Calculated properties

[r2SCAN+rVV10] O vacancy with added H near the interface of amorphous Al2O3 on SnO(001), 1.1 Å into the amorphous Al2O3 from interface 1 (remark: one site in one model; shallow levels aren't counted; a nearby site is lower; a lower state of another sort isn't counted): lowest-energy charge state over the entire SnO bandgap = 1 e